First-principles data

Formula & Space group & System & Method & Remark & Formation energy [eV] \\
\hline
KNiRhCl$_{6}$ & P312 & $\mathrm{Rh_{i}}^{0}$, 27-site supercell, all Δμ = 0 relative to the elemental phases & GGA-PBEsol & - & 2.45 \\
Ti$_{6}$TaAlC$_{4}$ & P-6m2 & $\mathrm{V_{Ti}}^{0}$ (site 3 of 3), 48-site supercell, all Δμ = 0 relative to the elemental phases & HSE & doubtful: it includes the strain energy of another functional's geometry & 8.18 \\
Ti$_{2}$Rh$_{9}$Cu & P4/mmm & $\mathrm{V_{Cu}}^{0}$, 48-site supercell, all Δμ = 0 relative to the elemental phases & r2SCAN+rVV10 & doubtful: it includes the strain energy of another functional's geometry & 1.71 \\
ordered GeS$_{0.5}$Te$_{0.5}$ & Cc & $\mathrm{Te_{i}}^{0}$, 32-site supercell, all Δμ = 0 relative to the elemental phases & HSE & doubtful: it includes the strain energy of another functional's geometry & 2.30 \\
Al4CN2O & I-42m & neutral N vacancy, 40-atom cell, from the pure elements & r²SCAN & - & 5.97 \\
ordered Rb$_{0.5}$K$_{0.5}$CdAs & P4mm & $\mathrm{V_{K}}^{0}$, 24-site supercell, all Δμ = 0 relative to the elemental phases & GGA-PBEsol & - & 1.49 \\
Mn$_{2}$Cr$_{3}$AlS$_{8}$ & R-3m & $\mathrm{Mn_{Cr}}^{0}$, 28-site supercell, all Δμ = 0 relative to the elemental phases & PET-OMat-S (machine-learned potential) & - & 0.51 \\
Li$_{2}$AuGe & F-43m & $\mathrm{Li_{Au}}^{0}$, 32-site supercell, all Δμ = 0 relative to the elemental phases & r2SCAN+rVV10 & doubtful: it includes the strain energy of another functional's geometry & 0.71 \\